First-principles data

monoclinic BiLuO₄ (space group P2/c) was studied in r2SCAN meta-GGA, where its formation energy equals -2.18 eV/atom.
orthorhombic tin tungstate (space group Pnma) was studied in r2SCAN meta-GGA, where its shear modulus μ equals 8 GPa and its elastic modulus (E) equals 19 GPa.
BaPaN2 (space group Fd-3m) was studied in r²SCAN+rVV10, where its specific surface energy of the easiest face in its most favourable termination equals 0.87 J m-2.
Within r2SCAN meta-GGA, tetragonal ScAsS (101) (space group P4/nmm) is found to have a surface energy σ of 0.55 J m-2.
Within r²SCAN+rVV10, monoclinic W₂TlO₆F (space group C2) is found to have a formation energy of -2.26 eV/atom.
PaCo5H2 (space group Cmmm) was studied in r2SCAN meta-GGA, where its magnetic moment per atom equals 0.79 Bohr magnetons per atom.
monoclinic Hg₈Mg₂SeS₉ (space group C2) was studied in r²SCAN+rVV10, where its magnetic moment per atom equals 0.00 Bohr magnetons per atom.
Within r2SCAN meta-GGA, B19 PtNb is found to have an atomic volume of 16.3 Å³ per atom.
Ag2Au (space group Cmcm) was studied in r²SCAN+D4, where its atomic volume equals 17.2 Å³ per atom.
Within r2SCAN meta-GGA, Sc5Hf5C2N8 (space group Cmmm) is found to have a shear modulus μ of 190 GPa and an elastic modulus (E) of 452 GPa.
Within HSE06 hybrid DFT, Ba4HfBi4 (space group P-43n) is found to have a theoretical minimum direct band gap of 1.43 eV and a theoretical band gap with SOC of 0.97 eV.
Within band alignment in G0W0 (on r²SCAN's bands), orthorhombic Ge₄Se₇F₂ (010) (space group C222₁) is found to have an IP (G0W0, most stable surface) of 8.31 eV and a G0W0 electron affinity of 5.29 eV.